At the transition-state theory on r2SCAN+rVV10 level, the reaction O-Hf(OiPr)3* + H2O → O-Hf(OH)(OiPr)2* + iPrOH (co-reactant's ligand exchange; following O-H* + Hf(OiPr)4 → O-Hf(OiPr)3* + iPrOH; the grafted Hf is bonded to one O and one OH of the surface) on silanol-terminated SiO2(101) in the α-cristobalite structure, αOH = 4.9 OH/nm² (single silanols only) (1.63 nm² surface cell) (remark: this method missed its lab check on barriers; the products lie above the transition state; the reference surface relaxed to a lower form) shows a log10 of the surface reaction rate constant in s⁻¹, starting from the adsorbed state, at 100 °C of 8.0, a log10 of the surface reaction rate constant in s⁻¹, starting from the adsorbed state, at 200 °C of 9.0, a log10 of the surface reaction rate constant in s⁻¹, starting from the adsorbed state, at 300 °C of 9.6 and a log10 of the surface reaction rate constant in s⁻¹, starting from the adsorbed state, at 400 °C of 10.1. According to transition-state theory on r2SCAN+rVV10, the reaction SnH2* → Sn* + H2(g) (elimination from an adsorbed fragment; the group's H leaves with one of its own H atoms) bridging neighbouring atoms of two dimers in one row (Si and Si) on otherwise passivated Si(001)-(2×1):H surface (2.36 nm² supercell) (remark: not checked against measurements) has a base-10 logarithm of the rate constant in s⁻¹ for crossing the activation barrier at 400 °C of 2.0, a base-10 logarithm of the rate constant in s⁻¹ for crossing the activation barrier at 600 °C of 4.7, a base-10 logarithm of the rate constant in s⁻¹ for crossing the activation barrier at 800 °C of 6.3 and a base-10 logarithm of the rate constant in s⁻¹ for crossing the activation barrier at 1000 °C of 7.5. According to transition-state theory on RPBE//r2SCAN+rVV10, the reaction H* + H* → H2(g) (recombinative desorption) at neighbouring atoms of two dimers in one row (Si-H and Si-H) on otherwise unpassivated Ge(001)-(2×1) with Si in the topmost layer (2.56 nm² surface cell) (remark: r2SCAN+rVV10 missed its lab check on barriers; a bare dimer is flat rather than buckled in some state; a state with two lone dangling bonds may have a lower, spin-polarized form) has a log₁₀ of the first-order rate constant for barrier crossing at 300 °C, in s⁻¹ of -3.6, a log₁₀ of the first-order rate constant for barrier crossing at 400 °C, in s⁻¹ of -1.0 and a log₁₀ of the first-order rate constant for barrier crossing at 500 °C, in s⁻¹ of 0.9.